Simulation summary

- Al0.67Sc0.33N with 16.7% cation-site B doping in the layered-hexagonal (h-BN-type) phase, layers held planar, fully relaxed, single Al24Sc16B8N48 SQS: r²SCAN+rVV10 V per cation 21.67 Å3, axial ratio c/a 1.403
- w-GaN:Sc with Sc at 37.5% of cation sites, unstressed, one Ga30Sc18N48 SQS, +P to −P along the lowest unconstrained path located, 48 f.u. switched: r²SCAN+rVV10 transition-state cell volume normalized per cation site 25.04 Å3, transition-state c/a ratio 1.554, theoretical band gap (at the transition state) 2.56 eV
- ZrO2:Ce (Pca2₁, Ce on 12.5% of cation sites), fully relaxed, single Zr28Ce4O64 SQS: r²SCAN+rVV10 V per cation 34.87 Å3, ⟨δ_polar⟩ of the anions from fluorite sites 0.265 Å
- Pb-doped polar orthorhombic HfO2 (Pca2₁) with Pb on 6.25% of cation sites and charge-compensating vacancies on 3.12% of O sites, fully relaxed, single Hf30Pb2O62 SQS: r²SCAN+rVV10 V per cation 33.46 Å3, ⟨δ_polar⟩ of the anions from fluorite sites 0.283 Å
- vacancy-compensated Sr-doped ZrO2 in the antipolar Pbca structure, 3.12% Sr on cation sites, 1.56% V_O on O sites, in-plane cell vectors of the polar phase's (111) plane scaled by -3% biaxial strain, own orientation of lowest energy, one special quasi-random Zr31SrO63 cell: r²SCAN+rVV10 V per cation 32.88 Å3, in-plane film stress, averaged over the two in-plane directions (tensile > 0) -11.1 GPa
- polar orthorhombic (Pca21) ZrO2 with Ga on 6.25% of the cation sites and Nb on 6.25% of the cation sites, stress-free, one quasi-random Zr28Ga2Nb2O64 cell: r²SCAN+rVV10 V per cation 33.59 Å3, ⟨δ_polar⟩ of the anions from fluorite sites 0.259 Å
- Y-doped polar orthorhombic HfO2 (Pca2₁) with Y on 6.25% of cation sites and charge-compensating vacancies on 1.56% of O sites, (001) film, +1% epitaxial strain, one Hf30Y2O63 SQS supercell: r²SCAN+rVV10 V per cation 33.95 Å3, ⟨δ_polar⟩ of the anions from fluorite sites 0.264 Å, in-plane film stress, averaged over the two in-plane directions (tensile > 0) 4.5 GPa
- wurtzite GaN with 25% Be and 25% Sn on the cation sublattice, fully relaxed, single Ga24Be12Sn12N48 SQS: r²SCAN+rVV10 V per cation 22.43 Å3, axial ratio c/a 1.617, internal parameter u averaged over the cell 0.3781
- Y-doped polar orthorhombic Hf0.5Zr0.5O2 (Pca2₁) with Y on 6.25% of cation sites and charge-compensating vacancies on 1.56% of O sites, (001) film, +1% epitaxial strain, one Hf15Zr15Y2O63 SQS supercell: r²SCAN+rVV10 V per cation 34.33 Å3, ⟨δ_polar⟩ of the anions from fluorite sites 0.263 Å, in-plane film stress, averaged over the two in-plane directions (tensile > 0) 4.3 GPa
- w-ZnO:Mg with Mg at 16.7% of cation sites, (0001) film, biaxial strain ε = +2%, one Zn40Mg8O48 quasirandom cell, lowest-lying unconstrained +P to −P path found, 48 f.u.: r²SCAN+rVV10 transition-state cell volume normalized per cation site 24.00 Å3, transition-state c/a ratio 1.548, theoretical band gap (at the transition state) 1.64 eV
- nonpolar orthorhombic Pbcn polymorph of Hf0.5Zr0.5O2 at an Mn cation fraction of 3.12% and a compensating O-vacancy site fraction of 1.56%, fully relaxed, single Zr16Hf15MnO63 SQS: r²SCAN+rVV10 V per cation 36.48 Å3, spin-only net moment per cell, calculation started from ferromagnetic alignment 5 Bohr magnetons
- wurtzite GaN with 8.33% Mg and 4.17% Nb on the cation sublattice, fully relaxed, single Ga42Mg4Nb2N48 SQS: r²SCAN+rVV10 V per cation 23.07 Å3, axial ratio c/a 1.620, internal parameter u averaged over the cell 0.3779